Calculated properties

PBEsol run on VAu5Ag2 in I4/mmm finished: net magnetic moment μ = 0.32 μB per atom
r²SCAN run on NaAc2FeS6 in Fm-3m finished: net magnetic moment μ = 0.30 μB per atom
r²SCAN run on BaSrLuFeO6 in F-43m finished: net magnetic moment μ = 0.30 μB per atom
PBEsol run on hexagonal Gd2O3 in P-3m1, +1.5% biaxial strain in the (10-10) plane finished: net magnetic moment μ = 2.80 μB per atom
AM05 run on MgMnF6 in P312 finished: net magnetic moment μ = 0.38 μB per atom
HISS run on CrTa2CN2 in I4/mmm finished: net magnetic moment μ = 0.46 μB per atom
PBEsol run on MgRh4CoGa2 in P4/mmm finished: net magnetic moment μ = 0.39 μB per atom
SCAN run on Mg3HfTi2Ag6 in Cmmm, under uniaxial strain of +2% in the [100] direction finished: net magnetic moment μ = 0.25 μB per atom
PBEsol run on Rh4Co5Ni in P-6m2, +3% uniaxial strain along [11-20], other dimensions held finished: net magnetic moment μ = 1.03 μB per atom
PBEsol run on Mn2Rh4NiPd in Cmmm, on the lattice of Ti2Rh4NiPd finished: net magnetic moment μ = 0.76 μB per atom
HSE06 run on Fe2Co5Ni in I4/mmm, under uniaxial strain of -1% in the [001] direction (remark: doubtful: the cells may be in different spin or electronic states, so their differences needn't come from the stated change) finished: net magnetic moment μ = 2.03 μB per atom
PBEsol run on BaCrS2 in P4/nmm finished: net magnetic moment μ = 0.99 μB per atom
HSEsol run on NdPd2Sn2 in I4/mmm, under uniaxial strain of -3% in the [100] direction finished: net magnetic moment μ = 0.63 μB per atom
PBEsol+SOC run on Pt4CoAl5 in P4/mmm finished: net magnetic moment μ = 0.07 μB per atom
r²SCAN run on MnGaSn in I4/mmm, ferromagnetic finished: net magnetic moment μ = 1.15 μB per atom
MS-B86bl run on TiV2NbO8 in P2/m, external pressure of 7.5 GPa finished: net magnetic moment μ = 0.25 μB per atom
MS-B86bl run on CrFe2Si3 in Cmmm finished: net magnetic moment μ = 0.85 μB per atom
HSE06 run on TiCrAl6 in P4/mmm finished: net magnetic moment μ = 0.31 μB per atom
r²SCAN run on BaMn3O4 in Cmmm, on the lattice of BaCu3O4 (remark: doubtful) finished: net magnetic moment μ = 1.38 μB per atom
PBEsol run on TiMoTaO6 in P-31c finished: net magnetic moment μ = 0.33 μB per atom
AM05+SOC run on Ti5Co4Al in P4/mmm finished: net magnetic moment μ = 0.31 μB per atom
LDA run on MnReB8 in P2/m finished: net magnetic moment μ = 0.05 μB per atom
LDA run on HgMnBr6 in C2/m finished: net magnetic moment μ = 0.38 μB per atom
PBEsol run on Co in P4132 finished: net magnetic moment μ = 1.60 μB per atom; vs expt.: Co (hcp, P63/mmc): saturation moment per atom 1.715 μB (0 K)
PBEsol run on MnAl2TiO6 in R3, +0.5% isotropic strain within the (0001) plane (remark: not the ground state) finished: net magnetic moment μ = 0.50 μB per atom
TASK run on Ti3RuCoCu in I4/mmm finished: net magnetic moment μ = 0.04 μB per atom
GAM run on SrMnSn in P4/nmm, external pressure of 1 GPa finished: net magnetic moment μ = 0.00 μB per atom
LDA run on KCoF3 in P4/mmm, uniaxial ε_[001] = +1.5%, ε_⊥ = 0 finished: net magnetic moment μ = 0.00 μB per atom
r²SCAN run on Co8Mn3AlGa4 in Pm-3m finished: net magnetic moment μ = 0.92 μB per atom
r²SCAN run on CrPt4Ni3 in I4/mmm, -3.6% uniaxial strain along [001], other dimensions held finished: net magnetic moment μ = 0.78 μB per atom
rMS-RPBEl run on Cr2CdC in R3m finished: net magnetic moment μ = 0.61 μB per atom
r²SCAN run on Mn3Ga4 in Immm finished: net magnetic moment μ = 1.45 μB per atom